compound, case, theory, remark, result
wurtzite ZnO with 25% Li and 25% In on the cation sublattice, "stress-free, Zn24Li12In12O48 SQS supercell, one configuration, monodomain", HSE06, not checked against measurements, "piezoelectric coefficient e33 1.83 C/m²; piezoelectric coefficient e31 -0.53 C/m²; piezoelectric coefficient e15 -0.51 C/m²; piezoelectric stress constant e31,f of a clamped thin film -1.73 C/m²"
amorphous oxide with a metal composition of In:Ga:Zn = 10:1:1, "O atom (bonded to 3 In at 2.04 to 2.06 Å), defect-free quenched configuration #4", r²SCAN with semicore states, such values missed their lab check; a learned potential made the glass, NQCC C_Q for ¹⁷O 3.96 MHz
neutral Sc atom interacting with a neutral Hf atom in vacuum, "CM-frame energies, classical scattering off the repulsive wall of the lowest electronic state found", scalar-relativistic PBE0, not checked against measurements, cross section for momentum transfer at an energy of 100 eV 4.14 Å²; cross section for momentum transfer at an energy of 300 eV 2.60 Å²; cross section for momentum transfer at an energy of 1000 eV 1.44 Å²; cross section for momentum transfer at an energy of 3000 eV 0.762 Å²
amorphous SiO2 with 4.1 OH/nm², "band of the antisymmetric C-H stretch of CH3 bonded to C (2 modes per cell) at the reacting site after the step O-H* + Si(nPr)Cl3 → O-Si(nPr)Cl2* + HCl, simulation cell of 1.5 nm²", rev-vdW-DF2, "such values missed their lab check in r2SCAN+rVV10; one small patch, and a learned potential made the glass; the product may have lower forms", intensity-weighted band center in the harmonic approximation 3011 1/cm
the reaction MoCl3* → MoCl2* + Cl* on Si-terminated tetragonal MoSi2(112), -, RPBE//rev-vdW-DF2, -, "E_TS − E_IS, with the adsorbed reactant as initial state 0.21 eV"
amorphous oxide with a metal composition of In:Ga:Zn = 3:1:1, "O atom (bonded to 2 In and 2 Ga; 2.71 Å from the defect) at an O vacancy holding one H (charge +1; as H on metal; the missing O was bonded to 3 In and 1 Ga; nearest metals Ga at 2.0 Å, In at 2.3 Å, In at 2.4 Å, In at 2.5 Å and In at 2.9 Å)", HSE06 on r²SCAN geometries, such values missed their lab check; a learned potential made the glass, NQCC C_Q for ¹⁷O 3.41 MHz
bare Mo(110), "reaction Mo(C6H6)2 → C12H11Mo* + H* (by C-H scission) at a full inhibitor layer of acetic acid (bound by AcOH → C2H3O* + O* + ½ H2; 3.9 per nm²), less one molecule per cell,, 1.54 nm² cell", r²SCAN+rVV10, "not checked against measurements; a spectator ligand has slipped on or left its metal; a structure isn't fully relaxed; an unconfirmed saddle; the inhibitors move aside, over an unknown barrier", "ΔE_TS (vs. separated reactants) -1.06 eV; change in transition-state energy due to the inhibitor (inhibited − uninhibited, most favorable site on each) 2.29 eV"
third transition state in the aqueous cleavage of the Si-N bond of Si(NH2)3-NHSi(OH)3 (a cluster model of silicon nitride) by acid hydrolysis with H3O⁺, "3 further explicit waters, etchant at 1 mol/L, associative path; at this point: 2 H transfers", B3LYP-D4/C-PCM, -, distance between the central Si and the leaving N 1.746 Å; absolute value of the imaginary frequency 1081 1/cm